DFT results

DFT (PBEsol) run on Li3NbO4 (I-42m) (remark: without LO-TO splitting) finished: ω_max(Γ) = 807 cm⁻¹
HSEsol run on Ti4NiAg (P4/mmm) (remark: without LO-TO splitting) finished: ω_max(Γ) = 338 cm⁻¹
MACE-MPA-0 (machine-learned potential) run on Zr4Mn2Ir4NiPtAl4 (I-42m) (remark: without LO-TO splitting) finished: ω_max(Γ) = 306 cm⁻¹
PET-OMat-S (machine-learned potential) run on Hf3CuCo2 (P-3m1) (remark: without LO-TO splitting) finished: ω_max(Γ) = 160 cm⁻¹
PET-OMAD-S (machine-learned potential) run on Ba3Ge4 (Immm) (remark: without LO-TO splitting) finished: ω_max(Γ) = 220 cm⁻¹
DFT (PBEsol) run on ordered In0.8Al0.2P0.8Sb0.2 (Imm2) (remark: without LO-TO splitting) finished: ω_max(Γ) = 385 cm⁻¹
MACE-MPA-0+D3(BJ) (machine-learned potential) run on YInCu2Te4 (P2/m) (remark: without LO-TO splitting) finished: ω_max(Γ) = 168 cm⁻¹
SevenNet-l3i5 (machine-learned potential) run on ScTi2FeO6 (R3) (remark: without LO-TO splitting) finished: ω_max(Γ) = 513 cm⁻¹
DFT (r2SCAN) run on Ta2Co9Ni (P4/mmm) (remark: without LO-TO splitting) finished: ω_max(Γ) = 276 cm⁻¹
PET-OMat-S (machine-learned potential) run on SrCaFeN2 (C2/m) (remark: not the ground state; without LO-TO splitting) finished: ω_max(Γ) = 642 cm⁻¹
PET-MAD-S 1.6 (machine-learned potential) run on BaZnPb6 (P4/mmm) (remark: without LO-TO splitting) finished: ω_max(Γ) = 97 cm⁻¹
PET-OMat-S (machine-learned potential) run on CrRh (Pmma) (remark: without LO-TO splitting) finished: ω_max(Γ) = 252 cm⁻¹
PET-OMat-S (machine-learned potential) run on Ti2CdI4 (C2/m) (remark: doubtful: it relaxed to a cell whose proportions differ from the given one's by over 8%; without LO-TO splitting) finished: ω_max(Γ) = 262 cm⁻¹
DFT (r2SCAN) run on YTa7O19 (P-6c2), +1.5% biaxial strain parallel to (0001), zero out-of-plane strain (remark: without LO-TO splitting) finished: ω_max(Γ) = 975 cm⁻¹
PET-OMAD-S (machine-learned potential) run on In2SnTe (Pmn21) (remark: without LO-TO splitting) finished: ω_max(Γ) = 186 cm⁻¹
r²SCAN+D3(BJ) run on C3H3IN2O3 (P21/m), at p = 1.5 GPa (remark: without LO-TO splitting) finished: ω_max(Γ) = 3214 cm⁻¹
PET-OMat-S (machine-learned potential) run on RuGe4 (P3121) (remark: without LO-TO splitting) finished: ω_max(Γ) = 243 cm⁻¹
MACE-MPA-0 (machine-learned potential) run on Ca2SrUO6 (R-3) (remark: without LO-TO splitting) finished: ω_max(Γ) = 676 cm⁻¹
PET-OMat-S (machine-learned potential) run on FeAu2In2 (P-3m1) (remark: without LO-TO splitting) finished: ω_max(Γ) = 148 cm⁻¹
DFT (PBEsol) run on Zr3PtNiCuAl3 (P-6) (remark: without LO-TO splitting) finished: ω_max(Γ) = 347 cm⁻¹
MACE-MPA-0 (machine-learned potential) run on RuNi2Ga (P4/mmm) (remark: without LO-TO splitting) finished: ω_max(Γ) = 228 cm⁻¹
DFT (PBEsol) run on ordered AgAlS1.5Te0.5 (C2) (remark: without LO-TO splitting) finished: ω_max(Γ) = 425 cm⁻¹
PET-OMat-S (machine-learned potential) run on V2Co3 (Cmcm) (remark: without LO-TO splitting) finished: ω_max(Γ) = 283 cm⁻¹
DFT (r2SCAN) run on BeZnSeTe (Pmm2) (remark: without LO-TO splitting) finished: ω_max(Γ) = 483 cm⁻¹